Simulation summary

[GGA-PBEsol] Cu₆Zn [No. 148], (112̄0) slab, 10.1 Å thick film: density of states within about 0.2 eV of the Fermi energy = 0.314 states/eV per atom
[GGA-PBEsol] half-Heusler TiNiSb, Co replacing Ni, 1 out of 8: density of states within about 0.4 eV of the Fermi energy = 1.212 states/eV per atom
[r²SCAN+D3(BJ)] Ni₃GaTe₂ [No. 194], two-dimensional crystal, 2L: work function = 4.37 eV
[SevenNet-l3i5 (machine-learned potential)] Cd5STe4 [Cm], neutral H interstitial, 30-atom cell, from the pure elements: formation energy E_f = 0.62 eV
[r²SCAN] Nb2FeGa3 [P63/mmc]: density of states within about 0.4 eV of the Fermi energy = 0.436 states/eV per atom, DOS spin polarization near E_F = -26.02 %, highest spin magnetic moment among all atomic sites = 2.074 μB
[PBEsol+D3(BJ)] antifluorite dimagnesium germanide [No. 225], (111) slab, 11.0 Å thick film: electron affinity = 2.87 eV
[HISS] LaCuO3 [Pbcm], (100) surface, 8.0 Å film (remark: doubtful: it includes the strain energy of another functional's geometry): surface energy = 0.87 J m-2
[GGA-PBEsol] Ca2Pt4ZnSi3 [P-4m2]: density of states within about 0.4 eV of the Fermi energy = 0.515 states/eV per atom